First-principles data

## Si0.5Ge0.5(100)-(2×1) bearing one H on each dimer atom, following adsorption of 4.9 HCl per square nanometre, removal of one surface atom as SiCl3(g), 1.23 nm² surface cell
HSE06//r2SCAN+rVV10 results
remark: not checked against measurements; a rebuilt layer, which a real surface needn't reach; an upper bound; one random arrangement of the alloy
energy cost of removal at the easiest site found, with any ligands abstracted from the surface: 2.51 eV

## initially clean Pt(110) after adsorption of 6.9 Cl atoms per nm², removal of one surface atom as PtCl2(g), 0.87 nm² surface cell
RPBE//r2SCAN+rVV10 results
remark: not checked against measurements; an upper bound
energy cost of removal at the easiest site found, with any ligands abstracted from the surface: 1.90 eV

## hydroxylated m-ZrO2(-111) (4.5 bridging OH/nm²) after adsorption of 4.5 HCl/nm², removal of one surface atom as ZrCl4(g), 1.33 nm² surface cell
RPBE//r2SCAN+rVV10 results
remark: not checked against measurements; a rebuilt layer, which a real surface needn't reach; an upper bound
energy cost of removal at the easiest site found, with any ligands abstracted from the surface: 3.43 eV

## Si(110), with one H on each top Si atom, after replacing 4.8 H per nm² by Cl, removal of one surface atom as SiCl(g), 1.25 nm² cell
RPBE//r2SCAN+rVV10 results
remark: not checked against measurements; an upper bound
energy cost of removal at the easiest site found, with any ligands abstracted from the surface: 4.20 eV